Calculations on a Hg_Si center in alpha-quartz SiO2 (charge -1, spin 1/2, about C2 symmetry, nucleus: Hg with 4 O at 1.98 to 2.20 Å, part of the defect and with the most spin) with r²SCAN on HSE06 geometries (remark: the isotropic part lacks core polarization) yield an A_iso(¹⁹⁹Hg) of 695 MHz and an anisotropic ¹⁹⁹Hg hyperfine constant b (A∥ = a + 2b) of 94.6 MHz.

Calculations on a Hg_Al center in wurtzite AlN (space group P63mc) (charge 0, spin 1/2, about C3v symmetry, nucleus: Hg with 4 N at 2.16 to 2.27 Å, part of the defect, 2.27 Å from the atom with the most spin) with PBEsol on HSE06 geometries (remark: the isotropic part lacks core polarization) yield an A_iso(¹⁹⁹Hg) of -279 MHz and an anisotropic ¹⁹⁹Hg hyperfine constant b (A∥ = a + 2b) of 116 MHz.